DFT results

With r2SCAN on HSE06 geometries, we obtain for $\mathrm{P_{N}}$ in gallium mononitride (charge +1, spin 1/2, about C1 symmetry, nucleus: Ga with 4 N at 1.92 to 1.97 Å, 4.98 Å from the atom with the most spin) (remark: the isotropic part lacks core polarization; in a test radical the isotropic part was over 25% off the all-electron value) a ⁶⁹Ga isotropic hyperfine coupling of -25.5 MHz and an axial hyperfine coupling constant b of ⁶⁹Ga (with A∥ = a + 2b) of 3.65 MHz.